Simulation summary

Task: estimate the DFT (LDA) result for few-layer WS2 (5 layers, AbA CaC AcA CbC BcB stacking order) (site letters run upward through the stack, cations lowercase and anions uppercase) (remark: not checked against measurements).
Answer: lattice constant set equal to that of the freestanding monolayer 3.131 Å, electrostatic potential jump from the vacuum below to the vacuum above 0.8 mV and vertical 2D polarization (up is positive) 0.007 pC/m